Computed values

crystal	space group	system	method	remark	result
HfO<sub>2</sub>	Pca2<sub>1</sub>	H-La pair (H<sub>i</sub>–La<sub>Hf</sub>), charge 0, C1 symmetry, atom: the defect's H, with 1 O, 2 Hf and 1 La as neighbours	r2SCAN	-	largest wavenumber from the one-atom partial Hessian (rest of the lattice frozen) 3483 cm^-1; single-atom vibrational frequency along the axis of intermediate stiffness with all other atoms frozen 927 cm^-1; Einstein wavenumber along the softest principal axis (all other atoms fixed) 660 cm^-1
layered hexagonal (held flat) GaN with Mg on 8.33% of the cation sites and Zr on 8.33% of the cation sites	-	clamped to the wurtzite phase's (0001) plane at 0% biaxial strain, one quasi-random Ga40Mg4Zr4N48 cell	r2SCAN	not checked against measurements	total energy difference with respect to the wurtzite-phase film 430.4 meV per formula unit